Q: What does SCAN give for Nb5TiC3B3 in P3m1 (at 7.5 GPa)?
A: The density of states within about 0.4 eV of the Fermi level is 0.329 states/eV per atom.

Task: estimate the DFT-PBEsol result for LiIn in Fd-3m.
Answer: density of states within about 0.2 eV of the Fermi level 0.196 states/eV per atom and mean Fermi velocity 6.310 10⁵ m/s

Task: estimate the DFT-PBE result for Mg5ZnO6 in P2/m.
Answer: energy of formation -2.49 eV per atom

Task: estimate the DFT-PBEsol result for CoNi3 in P63/mmc.
Answer: density of states within about 0.2 eV of the Fermi level 1.535 states/eV per atom, spin polarisation near the Fermi level -78.82 %, largest spin moment on one atom 1.712 μB and energy relative to the Cmmm structure 10.82 meV/atom
As measured, CoNi3 (Fm-3m) has an ordered moment of 1.9 μB (for Co, neutron diffraction).

Q: What does HSE06@PBE give for Mg2SnSiO6 in R3 (uniaxially strained by -1.5% along [0001])?
A: The calculated band gap is 5.29 eV.

Task: estimate the DFT (LDA) result for SnGePb3 in Cm.
Answer: density of states within about 0.2 eV of the Fermi level 0.214 states/eV per atom

Q: What does PW91 give for Cr2N in P-31m (lattice parameters set to Ta2N values)?
A: The calculated band gap is 0.00 eV.
As measured, unstrained Cr2N (Fe2N type, P63/mmc) has a band gap of 0 eV (metallic, no gap).

Task: estimate the PET-OMat-S+D3(BJ) (machine-learned potential) result for HfZrS2Se2 in Pm.
Answer: lowest optical phonon at the zone centre (negative if imaginary) 68.41 cm⁻¹

Task: estimate the SCAN result for an ultrathin sheet of PbCl2.
Answer: electron affinity 4.24 eV

Q: What does DFT-PBE give for TaWS4 in P-6m2 (-2% biaxial strain in the (0001) plane)?
A: The density of states within about 0.2 eV of the Fermi level is 0.384 states/eV per atom.

Q: What does DFT-PBEsol give for Zn4S3Se in P3m1 (uniaxially strained by +1% along [11-20])?
A: The volume is 20.1 Å³ per atom.

Q: What does DFT-PBEsol give for Mg3Na2P2S in P4/mmm (-2.4% (001) biaxial strain)?
A: The lowest optical phonon at the zone centre (negative if imaginary) is 91.87 cm⁻¹.